ordered Mg0.5Cd0.5BeS2 (P21) (carriers: electrons) was studied in HSE, where its minimum vertical separation between the two lowest conduction bands near the CBM (HSE06, up to 5 eV) equals 0.42 eV.